Computed values

AgCo₂NiF₈ [Cmmm] by HSE06 hybrid DFT (remark: not the ground state; doubtful: it includes the strain energy of another functional's geometry) → ΔHf -2.15 eV per atom
Ga₂Al₂B₂AsP₅ [C2] by vdW-DF2 (remark: doubtful: it includes the strain energy of another functional's geometry) → ΔHf -0.27 eV per atom